r2SCAN run on orthorhombic Pd5Li (Cmmm, orthorhombic) finished: V/N = 14.5 Å³/atom